1. antipolar orthorhombic (Pbca) ZrO2 with S on 3.12% of the anion sites, unstrained Zr₃₂O₆₂S₂ supercell: r²SCAN (remark: not checked against measurements) energy relative to the polar orthorhombic Pca2_1 phase -18.3 meV per formula unit
2. amorphous In-Zn-O with In:Zn = 1:2, Zn atom (bonded to 5 O; to 4 O without the defect; 2.55 Å from the defect) at an O vacancy (charge 0; the missing O was bonded to 2 In and 2 Zn; nearest metals In at 1.8 Å, Zn at 1.8 Å, Zn at 2.5 Å, In at 2.7 Å and Zn at 3.1 Å): HSE06 on r²SCAN geometries (remark: such values missed their lab check; a learned potential made the glass) ⁶⁷Zn quadrupolar coupling constant C_Q -26.2 MHz
3. Be-Ti co-doped h-BN-like AlN (25% Be, 25% Ti of cation sites), constrained to be planar, no applied stress, one SQS realization with cell contents Al₂₄Be₁₂Ti₁₂N₄₈: LDA (remark: not checked against measurements) lattice parameter a 3.227 angstrom, c-axis length 4.171 angstrom
4. initially clean Si(100)-p(2×2) (asymmetric dimers) with 13.5 H/nm² added, recoil ejection of H from the surface, outermost H coordinated to 1 Si of the surface, kicked straight out along the normal, lateral cell area 1.18 nm², 0 K: r²SCAN molecular dynamics (remark: this method missed its lab check on differences between elements' cohesive energies; from the kinematics of one elastic head-on hit from behind, so not a sputtering threshold) kinematic minimum of the He ion energy for producing the threshold recoil 6.50 eV, kinematic minimum of the Ne ion energy for producing the threshold recoil 23.0 eV, kinematic minimum of the Ar ion energy for producing the threshold recoil 43.5 eV, kinematic minimum of the Kr ion energy for producing the threshold recoil 88.9 eV, kinematic minimum of the Xe ion energy for producing the threshold recoil 138 eV, incident e⁻ energy at the onset of ejection by direct momentum transfer 1.92 keV
5. fluorinated α-Al₂O₃(0001), θ(F) = 15.3 nm⁻², ligand transfer F* + Si(CH3)3(OCH3) → OCH3* + SiF(CH3)3, which hands OCH3 to a top Al atom (originally bonded to 3 O and 3 F), lateral cell area of 1.37 nm²: r²SCAN+rVV10 (remark: a surface atom is also pulled from its site; the product has a lower form) bond length of the newly formed O–Al bond in the product state 1.64 angstrom
6. pristine Cu(110), surface Cu atom (bonded to 7 Cu, and to N of the adsorbate; 0.1 Å above the adsorbate-free surface's top heavy atom; one of 4 alike) beside the adsorbed product of the step N2H4 → NH2* + NH2* (N2H4 dissociates at its N-N bond), surface coverage 0.93 nm⁻²: RPBE ΔSCF on r²SCAN+rVV10 geometries (remark: the product may have lower forms) Cu 2p3/2 core-level binding energy relative to EF (calibrated against one experimental peak) 932.33 eV, ΔBE(Cu 2p3/2) vs. the substrate peak -0.48 eV
7. gas-phase reaction of Ir(hfac)(CO) with H₂O to give IrH(hfac)(OH)(CO), hfac: hexafluoroacetylacetonate: PW6B95-D3(BJ)//ωB97X-D3(BJ) (remark: the same calculation in ωB97M-V missed its lab check on activation energies) singlet TS enthalpy relative to isolated reactants (T = 298 K) -46.0 kJ/mol
8. m-HfO₂(1̄11) carrying 2.3 terminal OH/nm², 2.3 bridging OH/nm² and 2.3 H₂O/nm², reaction O-H* + Zr(NMe2)4 → O-Zr(NMe2)3* + HNMe2 (first ligand exchange), 1.31 nm² slab cell: rev-vdW-DF2//r²SCAN+rVV10 (remark: not checked against measurements; other bonds change too) pre-reaction adsorption energy, negative when bound -1.13 eV, ΔE_rxn from the separated reactants to the separated products -1.48 eV, E(adsorbed products) − E(separated reactants), before desorption -1.32 eV
9. interstitial O near the interface of Al2O3 on cation-terminated In0.5Ga0.5As(001), 0.7 Å into the In0.5Ga0.5As from interface 2, the lower cation-terminated (001) face of In0.5Ga0.5As against Al2O3, bonded to 1 As + 1 In at charge +2, bonded to 1 Al + 1 Ga + 1 In at charge -2: r²SCAN (remark: one site in one model; one charge is only metastable; the same calculation in HSE06 missed its lab check) thermodynamic charge transition level ε(+1/0) referenced to the In₀.₅Ga₀.₅As valence band maximum -0.56 eV
10. monoclinic ZnGaInO₄ (P2/m, No. 10), Mg_Zn–W_In pair, Ga and Zn ordered in rows, charge +2, spin 1/2, on the In site with 6 O at a mean 2.19 Å, about C1 symmetry, nucleus: W with 6 O at 1.92 to 2.04 Å, part of the defect and with the most spin: PBEsol on HSE06 geometries (remark: transition-metal guests' couplings missed their lab check; sensitive to the k-mesh; much of the isotropic part may be the PAW potential's error; the PAW potential made test molecules' isotropic parts too large; the orbital term is left out, and may be large; the isotropic part lacks core polarization) ¹⁸³W isotropic hyperfine coupling constant -1.65 MHz
11. reaction MoH2Cp2* + O* → MoH2(cyclo[CCHCHCHCH])(Cp)* + OH* on Mo(111): RPBE//rev-vdW-DF2 (remark: this method puts whole depositions too far uphill; an adsorbate's ring lies on the surface, and has nearly left its metal) ΔE of reaction with adsorbates at infinite separation -0.04 eV
12. CHCHCCHCHCHCCH + O → CHCHCCHCHCHCC + OH reaction with all species adsorbed on Rh(100): r²SCAN+rVV10//rev-vdW-DF2 (remark: the same calculation in rev-vdW-DF2 missed its lab check) activation barrier with respect to the separately adsorbed reactants 1.36 eV